compound	system	functional	remark	result
Q³ α-cristobalite SiO₂(101) surface (4.9 SiOH nm⁻²)	band of the Si-O stretch of OH bonded to Hf and Si (one mode per cell) at the reacting site before the step O-Hf(OMe)3* → O-HfH(OMe)2* + H2C=O (earlier: Hf(OMe)4 monomer binds at O-H and loses OMe as MeOH), 1.6 nm² cell	r2SCAN+rVV10	-	avg. bond length (stretching bonds) 1.665 Å; bond-parallel Cartesian force constant k_∥ between the two bonded atoms 20.3 eV/Å²
monoclinic HfO₂	missing oxygen atom neighboring tungsten substituting for hafnium (v(O)–W(Hf)), charge +1, spin 1/2, on the O site with 4 Hf at a mean 2.20 Å, about C1 symmetry, nucleus: Hf with 7 O at 2.03 to 2.25 Å, 3.34 Å from the atom with the most spin	PBEsol on HSE06 geometries	hardly checked against measurements for such a metal; the isotropic part lacks core polarization	A_iso(¹⁷⁷Hf) 10.8 MHz; dipolar ¹⁷⁷Hf hyperfine coupling constant T (A∥ = a_iso + 2T) 0.50 MHz